Computed values

La,Al-codoped polar orthorhombic (Pca2_1) ZrO<sub>2</sub> with La on 3.12% and Al on 3.12% of the cation sites and compensating vacancies on 1.56% of the O sites, unstressed, disorder represented by a single Zr<sub>30</sub>LaAlO<sub>63</sub> quasirandom cell by r²SCAN+rVV10 → average Bader charge of La 2.12 e, average Bader charge of Zr 2.69 e, average Bader charge of Al 2.58 e, average Bader charge of O -1.35 e
non-crystalline In-Ga oxide of metal composition In:Ga = 1:5, Ga atom (bonded to 4 O; 3.64 Å from the defect) at an O vacancy (charge 0; the missing O was bonded to 3 Ga; nearest metals Ga at 1.5 Å, Ga at 1.8 Å, Ga at 2.1 Å, Ga at 3.2 Å and Ga at 3.5 Å) by HSE06 on r²SCAN geometries (remark: such values missed their lab check; a learned potential made the glass) → ⁷¹Ga QCC (C_Q) -20.8 MHz
amorphous In-Ga-Zn oxide (In:Ga:Zn = 2:1:1), O atom (bonded to 2 In and 2 Zn; 2.94 Å from the defect) at an O vacancy (charge 0; the missing O was bonded to 4 In; nearest metals In at 1.9 Å, In at 2.2 Å, In at 2.6 Å, In at 2.7 Å and Zn at 3.2 Å) by r2SCAN (remark: not checked against measurements; a learned potential made the glass; with the core hole its sign may differ) → initial-state chemical shift of the O 1s binding energy from its mean in the defect-free film -0.03 eV, initial-state contribution to the O 1s binding energy shift, referenced to the same atom with no defect present 0.19 eV
gas-phase ion-pair dissociation e⁻ + FeO(OH) → Fe(OH)⁺ + O⁻ + e⁻ by r²SCAN-D4//ωB97X-D3(BJ) (remark: not checked against measurements; a ground state's spin is unsure) → 0 K thermochemical limit for the reaction 11.14 eV